Simulation summary

| Formula | Symmetry | Method | Result |
|---|---|---|---|
| tetragonal Pd3NiAu2 | P4/mmm, tetragonal | PBEsol | c33 224.7 GPa; c44 85.57 GPa; largest atomic spin magnetic moment 0.848 μB; Poisson's ratio (Hill) 0.373; polycrystalline longitudinal sound velocity 4.281 km/s; S-wave velocity of the polycrystalline material 1.927 km/s |
| AlB2-type BaGa2 | P6/mmm | r²SCAN | c33 75.64 GPa; c44 26.30 GPa; Poisson's ratio (Hill) 0.210; polycrystalline longitudinal sound velocity 3.890 km/s; S-wave velocity of the polycrystalline material 2.357 km/s; elastic Debye temperature θD 252.8 K |
| tetragonal LaOs2Zn2C | P4/mmm, tetragonal | HSE12 | c33 246.8 GPa; c44 87.32 GPa; Poisson's ratio (Hill) 0.259; polycrystalline longitudinal sound velocity 5.198 km/s; S-wave velocity of the polycrystalline material 2.966 km/s; elastic Debye temperature θD 390.6 K |
| rhombohedral Ba2BiBr | R-3m, rhombohedral | HSEsol | c33 22.73 GPa; c44 15.61 GPa; Poisson's ratio (Hill) 0.257; polycrystalline longitudinal sound velocity 2.620 km/s; S-wave velocity of the polycrystalline material 1.498 km/s; elastic Debye temperature θD 142.9 K |